Simulation summary

Compound & System & Functional & Remark & Energy of the molecular precursor state relative to the gas-phase molecule plus the empty glass [eV] \\
\hline
amorphous Si$_{44}$O$_{66}$ cell representing SiOₓ at x = 1.5 & reaction Si-O + NH3 → Si-NH2 + H-O of one molecule with one Si-O bond, at one 1.63 Å bond picked for a low transition state, with the attacked Si bonded to 3 O and 1 Si, and the leaving O to 2 Si at an angle of 157° to the bond & r²SCAN on r²SCAN+rVV10 geometries & not checked against measurements; the glass is a bond-switching model & -0.15 \\
BPSG oxide with atomic ratios B/Si = 3/14 and P/Si = 2/14 (simulation cell Si$_{28}$B$_6$P$_4$O$_{75}$) & reaction P=O + H2 → P(H)-OH of one molecule with one P=O bond, at one 1.45 Å bond picked as typical, with the attacked P bonded to O at 1.45, O at 1.57, O at 1.57 and O at 1.58 Å, and the double bond's O to 1 P & r²SCAN on r²SCAN+rVV10 geometries & not checked against measurements; the glass is a bond-switching model & -0.02 \\
amorphous Si$_{40}$O$_{70}$ cell representing SiOₓ at x = 1.75 & reaction Si-O + H2 → Si-H + H-O of one molecule with one Si-O bond, at one 1.62 Å bond picked as typical, with the attacked Si bonded to 4 O, and the leaving O to 2 Si at an angle of 125° to the bond & r²SCAN on r²SCAN+rVV10 geometries & not checked against measurements; the glass is a bond-switching model & 0.50 \\
amorphous-phase SnO$_2$ & reaction Sn-O + NH3 → Sn-NH2 + H-O of one molecule with one Sn-O bond, at one 2.06 Å bond picked as typical, with the attacked Sn bonded to 5 O, and the leaving O to 3 Sn at angles of 119° and 131° to the bond & r²SCAN+rVV10 & not checked against measurements; a learned potential made the glass; other bonds change too; the search is unsure in glasses with a metal & 1.91 \\